With DFT (PBE), we obtain for Nb2O5 (space group Pbam, orthorhombic) a calculated smallest valence-to-conduction band gap at the same k-point of 2.578 eV. Experimentally, Nb2O5 (orthorhombic, Pbam) has a band gap of 3.5 eV.
With HSE06@PBE, we obtain for rutile HfO2 (+3% equibiaxial strain in (001), other strain components zero) a calculated smallest valence-to-conduction band gap at the same k-point of 5.532 eV. Experimentally, unstrained HfO2 (phase not stated) has a smallest direct gap of 5.9 eV.
Calculations on WMoN2 (space group P3m1, trigonal) (+0.75% (11-20) biaxial strain) with SevenNet-0 (machine-learned potential) yield an E_strain of 1.760 meV atom⁻¹ and an average in-plane stress (tensile positive) of 3.168 GPa.
Calculations on Ba3SrZr2O8 (space group Amm2) (+3% uniaxial strain along [001]) with r2SCAN meta-GGA yield an average volume per atom of 16.9 Å³ per atom.
With rev-vdW-DF2, we obtain for MoSeS (space group P-3m1) (-1.6% biaxial strain in the (0001) plane) an E_strain of 7.996 meV atom⁻¹ and an average in-plane stress (tensile positive) of -4.122 GPa.
Calculations on a nanosheet of InS with HSE06 hybrid DFT yield a VBM depth below vacuum of 6.95 eV.
Calculations on Na2TiWO6 (space group P4/mmm, tetragonal) with DFT (PBEsol) yield an average volume per atom of 11.5 Å³ per atom.
Calculations on ZrGe3Si2N8 (space group C2, monoclinic) (-3% (001) biaxial strain) with DFT (PBEsol) yield an average in-plane stress (tensile positive) of -11.69 GPa.
Calculations on CsPdFeF5 (space group Imma, orthorhombic) with PBE+U yield a net magnetization of 0.00 Bohr magnetons per atom.
With r2SCAN meta-GGA, we obtain for TaNbC2 (space group P-6m2, hexagonal) (+0.75% (10-10) biaxial strain) a calculated Eg of 0.00 eV.
With DFT-LDA, we obtain for FePtSb (space group P-62m, hexagonal) a density of states N(E) averaged over approximately EF ± 0.2 eV of 1.419 states/eV per atom, an electron spin polarization in an energy window around EF of -58.51 % and a largest single-site spin moment (m_max) of 2.430 μ_B.
With PET-OMAD-S (machine-learned potential), we obtain for MgCdZn2Te4 (space group Cm, monoclinic) (-0.75% (001) biaxial strain) an E_strain of 0.636 meV atom⁻¹ and an average in-plane stress (tensile positive) of -0.449 GPa.
Calculations on AsF5 (space group I4/m) (-1.6% biaxial strain in the (001) plane) with PBE+D3(BJ) (remark: doubtful) yield an a of 6.430 Å.
With PET-OMat-S (machine-learned potential), we obtain for Si3SnC2 (space group P321) an average volume per atom of 14.8 Å³ per atom.
With DFT (PBE), we obtain for Ca3SSe2 (space group P-6m2, hexagonal) (ordered P-6m2 structure with 25% unlike-atom pairs) an energy relative to the P-6m2 ordering with 38% unlike pairs of -10.08 meV atom⁻¹.
With r2SCAN meta-GGA, we obtain for Zr3Ag3Hg2 (space group Pmm2, orthorhombic) (external pressure of 8 GPa) a density of states N(E) averaged over approximately EF ± 0.2 eV of 0.525 states/eV per atom.